Simulation summary

r2SCAN run on monoclinic LuScSi2O7 (C2), biaxially strained by +3.6% in the (100) plane finished: strain energy = 22.56 meV/atom, half-trace of the in-plane stress tensor (compression negative) = 8.366 GPa